{"formula": "interstitial molecular O2 in low-density amorphous InGaZnO4 (ρ = 4.75 g/cm³)", "case": "mean of sites neighboring voids, εF at the CBM, chemical potential set by O2 gas", "xc": "HSE06 (relaxed in HSE06)", "remark": "a learned potential made the glass; not checked against measurements, and a related check on crystals missed; without dispersion", "formation energy (charge -1) [eV]": -0.55, "formation energy (charge -2) [eV]": -0.57}
{"formula": "interstitial O near the interface of amorphous Al2O3 on amorphous InGaZnO4", "case": "2.3 Å into the amorphous Al2O3 from interface 1, bonded to 1 Al + 1 In + 1 O at charge +1, bonded to 2 Al + 1 In at charge -2, Fermi level at the VBM of amorphous InGaZnO4, against O2 molecules", "xc": "r2SCAN", "remark": "one site in one model; includes a wider rearrangement of the stack; the defect moves or rebonds away from this site; not converged with the cell's size; its depth differs with its charge; not checked against measurements", "formation energy (charge -2) [eV]": 2.23}
{"formula": "an O vacancy near the interface of amorphous HfO2 on monolayer MoS2", "case": "5.0 Å into the amorphous HfO2 from interface 2, at a site bonded to 3 Hf, Fermi level at the VBM of monolayer MoS2, against O2 molecules", "xc": "HISS", "remark": "one site in one model; not checked against measurements", "formation energy (charge +1) [eV]": 4.05, "formation energy (charge 0) [eV]": 7.02}
{"formula": "H interstitial near the SiO2/Si(001) interface (model 3)", "case": "1.3 Å into amorphous SiO2 from interface 1, bonded to 1 Si at charge +1 and to 1 Si at charge -1, EF at the Si VBM, H2 molecule reference", "xc": "r2SCAN", "remark": "one site in one model; not checked against measurements", "formation energy (charge +1) [eV]": -0.24}
{"formula": "adsorbed H atom on H-precovered Ir(211), precoverage 5.5 × 10¹⁴ cm⁻²", "case": "slab area 1.09 × 10⁻¹⁴ cm² per cell", "xc": "rev-vdW-DF2", "remark": "this method missed its lab check on clean surfaces", "formation energy (against H2(g)) [eV]": -0.43, "change in adsorption energy from the clean surface (positive if weaker) [eV]": 0.33}
{"formula": "interstitially incorporated O2 molecule in amorphous gallium-zinc oxide (Ga:Zn molar ratio of 5:1)", "case": "at the edge of a void, where it stays an S = 1 O2 molecule at net charge 0, neither O attached to a metal, electron chemical potential at the CBM, O2 gas reservoir", "xc": "r2SCAN", "remark": "a learned potential made the glass; not checked against measurements, and a related check on crystals missed; without dispersion; one site in one model", "formation energy (charge 0) [eV]": 0.91, "formation energy (charge -1) [eV]": 0.41, "formation energy (charge -2) [eV]": -0.51}
{"formula": "adsorbed H atom on the Si-terminated (011) surface of IrSi (cell axes b < a < c) carrying 8.3 preadsorbed I per nm²", "case": "slab area 1.57 × 10⁻¹⁴ cm² per cell", "xc": "rev-vdW-DF2", "remark": "this method missed its lab check on clean surfaces", "formation energy (against H2(g)) [eV]": -0.49, "change in adsorption energy from the clean surface (positive if weaker) [eV]": -0.13}
{"formula": "hydrogen atom adsorbed on Al/Ir-terminated IrAl (110) with Al precoverage of 15.6 per nm²", "case": "slab area 1.02 × 10⁻¹⁴ cm² per cell", "xc": "r²SCAN+rVV10//rev-vdW-DF2", "remark": "the same calculation in rev-vdW-DF2 missed its lab check on clean surfaces", "formation energy (against H2(g)) [eV]": -0.28, "change in adsorption energy from the clean surface (positive if weaker) [eV]": 0.45}